Simulation summary

1. Al at the Σ3 (111) symmetric tilt boundary about [1-10] in bcc Mo, replacing Mo, 5.82 solute atoms per nm²: r2SCAN + Landauer transport (remark: this method missed its lab check on pure metals' clean boundaries; may not be converged) specific resistance added to the clean boundary's 0.602 fΩ m², specific resistance 1.39 fΩ m², mean electron reflection probability 62.7 %, Landauer conductance per area 0.4516 ×10¹⁵ S/m²
2. Zn at the Σ5 (001) twist grain boundary in fcc Cu, substituting for Cu, 1.56 solute atoms per nm²: LAK + Landauer transport (remark: the same calculation in r2SCAN missed its lab check on pure metals' clean boundaries; may not be converged) specific resistance added to the clean boundary's 0.001 fΩ m², specific resistance 0.158 fΩ m², mean electron reflection probability 14.8 %, Landauer conductance per area 0.9401 ×10¹⁵ S/m²
3. scandium impurity at the Σ5 (210)[001] symmetric tilt boundary in fcc iridium, replacing Ir, 3.03 solute atoms per nm²: PBEsol + Landauer transport (remark: the same calculation in r2SCAN missed its lab check on pure metals' clean boundaries; may not be converged) specific resistance added to the clean boundary's 0.164 fΩ m², specific resistance 0.612 fΩ m², mean electron reflection probability 55.8 %, Landauer conductance per area 0.9120 ×10¹⁵ S/m²
4. Cl-substituted Σ5 (210)[001] STGB (Ru site) of CsCl-type RuAl, areal solute density 0.84 atoms/nm²: r2SCAN + Landauer transport (remark: this method missed its lab check on pure metals' clean boundaries; may not be converged) specific resistance added to the clean boundary's 0.25 fΩ m², specific resistance 2.06 fΩ m², mean electron reflection probability 73.4 %, Landauer conductance per area 0.3560 ×10¹⁵ S/m²
5. H guest atoms at the symmetric (10-12)[1-210] tilt boundary of hcp Ru, interstitial solute, 5.84×10¹⁴ atoms/cm²: LAK + Landauer transport (remark: the same calculation in r2SCAN missed its lab check on pure metals' clean boundaries) specific resistance added to the clean boundary's 0.003 fΩ m², specific resistance 0.552 fΩ m², mean electron reflection probability 49.1 %, Landauer conductance per area 0.8892 ×10¹⁵ S/m²
6. nitrogen incorporated interstitially at a Σ = 5 symmetric tilt boundary ((310) boundary plane, [001] rotation axis) in NiAl with the CsCl structure, areal solute density 1.29 atoms/nm²: PBEsol + Landauer transport (remark: the same calculation in r2SCAN missed its lab check on pure metals' clean boundaries) specific resistance added to the clean boundary's 0.14 fΩ m², specific resistance 0.696 fΩ m², mean electron reflection probability 41.2 %, Landauer conductance per area 0.5917 ×10¹⁵ S/m²
7. Cl substituting for Ni at the (101) twin boundary in MnP-type NiSi, 0.99 solute atoms per nm²: r2SCAN + Landauer transport (remark: this method missed its lab check on pure metals' clean boundaries; a lower structure may exist; may not be converged) specific resistance added to the clean boundary's -0.030 fΩ m², specific resistance 1.64 fΩ m², mean electron reflection probability 50.6 %, Landauer conductance per area 0.3082 ×10¹⁵ S/m²
8. Ti in place of Si at the (101) twin boundary in C54-phase TiSi$_{2}$, 1.24 solute atoms nm⁻², cell setting with a shortest and c longest: LAK + Landauer transport (remark: the same calculation in r2SCAN missed its lab check on pure metals' clean boundaries; may not be converged) specific resistance added to the clean boundary's 0.457 fΩ m², specific resistance 1.42 fΩ m², mean electron reflection probability 47.9 %, Landauer conductance per area 0.3371 ×10¹⁵ S/m²